First-principles data

Q: What does r2SCAN give for Hf substituting for Zr in ZrOs2 (P63/mmc) (1 in 12)?
A: The substitution energy is 0.01 eV.

Q: What does WC give for a (110) slab of CuNi (#12) (4.7 Å film)?
A: The work function is 4.26 eV.

Q: What does r2SCAN+rVV10 give for InNNd3 (#221)?
A: The energy of formation is -0.93 eV/atom.

Task: estimate the r2SCAN result for a (110) slab of thorite (O4SiTh) (10.1 Å film).
Answer: mean distance to the nearest neighbour 1.753 Å, distance between the film's outermost nuclei 9.387 Å and shortest distance between two atoms 1.627 Å

As measured, PtSi (Pnma) has a work function of 5.4 eV (300 K).
Q: What does LDA give for a (010) slab of orthorhombic PtSi (#62) (3.6 Å film)?
A: The work function is 5.14 eV.

Q: What does LDA give for a (100) slab of Si4TaW (#65) (6.9 Å film)?
A: The work function is 4.51 eV.

Task: estimate the PBEsol+U result for AuCrO2 (#12).
Answer: largest spin moment on one atom 2.951 μB

Task: estimate the PBEsol result for a (100) slab of Te8WZr (#89) (6.5 Å film).
Answer: density of states within about 0.2 eV of the Fermi level 0.743 states/eV per atom

Q: What does PBEsol give for a (10-10) slab of CTa2 (about 8 Å thick, with V for the outermost Ta)?
A: The net moment is 0.29 μB/atom.

Q: What does LDA give for I_{Se} (site 1 of 3) in a sheet of Sb2Se3 (8.33% I)?
A: The calculated widest gap near the Fermi level is 0.515 eV and the calculated gap between filled and empty levels is 0.000 eV.

Task: estimate the PBE result for Ga4Ru3 (#12) (remark: doubtful: it includes the strain energy of another functional's geometry).
Answer: energy of formation -0.03 eV/atom

Q: What does SCAN give for a (11-20) slab of ordered PbS0.5Se0.5 (#156) (7.6 Å film) (remark: doubtful: it includes the strain energy of another functional's geometry)?
A: The surface energy is 0.11 J/m2.

Task: estimate the PBEsol result for a (010) slab of ordered Na0.5Li0.5S (#12) (9.2 Å film).
Answer: mean distance to the nearest neighbour 2.382 Å, distance between the film's outermost nuclei 7.066 Å and shortest distance between two atoms 2.125 Å

Q: What does PBEsol give for neutral Va_{In} in CuAu-ordered In0.5Ga0.5Sb (#115) (32-atom cell) (remark: doubtful)?
A: The net spin moment of the cell is 0.002 μB and the largest spin moment on one atom is 0.000 μB.

Task: estimate the PBE0@PBE result for a (11-20) slab of ordered AlAs0.5Sb0.5 (#156) (4.2 Å film).
Answer: calculated band gap 3.01 eV

Task: estimate the PBEsol result for a neutral Ru vacancy in B2 RuAl (Pm-3m) (32-atom cell).
Answer: density of states within about 0.4 eV of the Fermi level 0.719 states/eV per atom

Task: estimate the LDA result for Sb_{Si} in low quartz (O2Si) (1 in 9).
Answer: net spin moment of the cell 1 μB and largest spin moment on one atom 0.222 μB

Q: What does PBE give for a neutral N interstitial in rock-salt GaN (Fm-3m) (32-atom cell)?
A: The largest shift of a host atom is 0.637 Å.

Task: estimate the PBEsol result for Se substituting for S in a sheet of ZrS2 (1 in 24).
Answer: lattice constant a 3.637 Å, height between the outermost atoms 3.098 Å, mean distance from the doped site to its 3 nearest neighbours 2.684 Å and change in area per atom 0.231 %

Q: What does LDA give for a (11-20) film of HfZr (about 8 Å thick, with Al for the outermost Hf)?
A: The work function is 3.71 eV.

Q: What does r2SCAN+rVV10 give for Si4TiV (#22)?
A: The calculated band gap is 0.00 eV.

Task: estimate the mBJ result for Hg substituting for B in zinc-blende BP (F-43m) (1 in 27) (remark: doubtful).
Answer: net spin moment of the cell 0.407 μB and largest spin moment on one atom 0.055 μB

Task: estimate the PBE result for the (11-20) surface of GaAlN2 (R3m) (6.3 Å film).
Answer: mean distance to the nearest neighbour 1.854 Å, distance between the film's outermost nuclei 4.886 Å and shortest distance between two atoms 1.801 Å

In experiments on AlN (P63mc), the ionisation energy is 9.5 eV (air-exposed epitaxial film, unchanged after sputter and anneal, synchrotron ARUPS).
Q: What does PBE give for the (11-20) surface of wurtzite AlN (P63mc) (4.7 Å film)?
A: The ionization energy is 5.36 eV.

Q: What does PBE give for Ge4MgO12Zn3 (#5)?
A: The energy of mixing from MgGeO3 and ZnGeO3 in the C2/c structure is 0.188 meV/atom.

Task: estimate the PBE result for neutral Va_{Al} (4-fold site) in Al2NP (#160) (under -1.5% of biaxial strain in the (0001) plane (on the ordered crystal's own axes), 28-atom cell, from the pure elements) (remark: doubtful: it includes the strain energy of another functional's geometry).
Answer: defect formation energy 0.88 eV

Q: What does EAM (force field) give for a (010) slab of Cu5Ni (#65) (21.2 Å film)?
A: The surface energy is 1.50 J/m2.

Q: What does PBEsol give for the (110) surface of SiGeO4 (I41md) (6.5 Å film)?
A: The surface energy is 1.13 J/m2.

Q: What does r2SCAN+SOC give for Mg2Se3TeZn2 (#160) (remark: doubtful: it includes the strain energy of another functional's geometry)?
A: The energy of formation is -1.00 eV/atom.

Q: What does PBE give for hcp Fe (#194) (remark: doubtful)?
A: The density of states within about 0.4 eV of the Fermi level is 1.367 states/eV per atom.

Task: estimate the r2SCAN result for a neutral Li interstitial in PbSiC2 (P3m1) (36-atom cell, from the pure elements) (remark: doubtful: it includes the strain energy of another functional's geometry).
Answer: defect formation energy 0.89 eV

Task: estimate the r2SCAN+D3(BJ) result for Nb2S5Se3W2 (#156).
Answer: density of states within about 0.4 eV of the Fermi level 0.351 states/eV per atom